Simulation summary

r2SCAN meta-GGA predicts that Na2ZnS2 (#72) has a magnetic moment of 0.00 μB/atom. r2SCAN meta-GGA predicts that Mg36MnIr17 (#123) has a magnetic moment of 0.00 μB/atom. r2SCAN meta-GGA predicts that U2Ni21B6 (#225) has a density ρ of 10.04 g/cc, an E_hull (compound itself excluded from the hull) of -23 meV/atom, a cohesive energy Ec of 5.33 eV atom⁻¹ and a N(EF) of 0.77 per eV per atom. r2SCAN+rVV10 gives LaScAu (#129) a shear modulus μ of 20 GPa and a modulus of elasticity of 54 GPa.